DFT results

| crystal | space group | case | method | remark | result |
|---|---|---|---|---|---|
| LiSnAs | R-3m | (10-11) surface, 10.8 Å film | DFT-HSE06 | - | electron affinity 3.0 eV |
| orthorhombic Mn2IrRh2PtAlGa | I212121 | - | SevenNet-0 (machine-learned potential) | - | energy of formation -0.6 eV per atom |
| orthorhombic Pt5NiGe4 | Amm2 | neutral platinum-site vacancy (V_Pt) (site 3 of 3), relative to the pure elements, supercell of 30 atoms | DFT-r2SCAN | - | defect formation energy 1.1 eV |
| tetragonal Hf4NbC4 | I4/m | neutral neon at an interstitial site (Ne_i), 36 atoms/cell | PBEsol+DMFT | - | largest lasting moment of a d shell in the paramagnet 0.169 μB; largest instantaneous moment of a d shell 1.699 μB |
| ZrCrB | P4/nmm | neutral B interstitial, 24-atom cell | LAK | - | density of states within about 0.4 eV of the Fermi level 0.429 states/eV per atom |
| tetragonal Y2Pt3AgGe4 | P-4m2 | neutral platinum-site vacancy (V_Pt) (4-fold site), relative to the pure elements, supercell of 30 atoms | DFT-r2SCAN | - | defect formation energy 2.0 eV |
| monoclinic KH3Cu2P2O8F2 | C2/m | neutral hydrogen-site vacancy (V_H) (1-fold site), 36 atoms/cell | DFT-r2SCAN | doubtful: the moment doesn't fit the electron count, so bands are partly filled on this k-mesh | net spin moment of the cell 3.5 μB; largest spin moment on one atom 0.784 μB |
| monoclinic SrW2O6 | C2/m | (010) surface plane, d_slab = 8.8 Å | DFT-HSE06 | - | computed band gap 2.9 eV |
| hexagonal LaZnSi | P63/mmc | (11-20) surface plane, d_slab = 6.3 Å | HSE12s | - | computed band gap 0.0 eV |
| Ag4Hg2SiGeS2Te6 | Cm | - | DFT-r2SCAN | - | hole mass (harmonic mean over directions) 0.181 m_e; energy of mixing from Ag2HgGeSTe3 and Ag2HgSiSTe3 in the Cm structure 0.200 meV/atom |
| monoclinic Ti3In2Se6 | C2/m | - | DFT-PBEsol | without LO-TO splitting | top optical phonon 321 cm⁻¹ |
| orthorhombic CaGe2O5 | - | vanadium on the germanium site (6-fold site), 1 of 8 replaced | DFT-PBEsol | - | substitution energy -1.9 eV |